Task: estimate the r²SCAN result for the (210) surface of CaLaPt [P4/mmm].
Answer: vacuum work function 2.77 eV

Q: What does r²SCAN give for the (113) TiWRu<sub>4</sub>ZnSn surface [P4/mmm]?
A: The vacuum work function is 4.19 eV.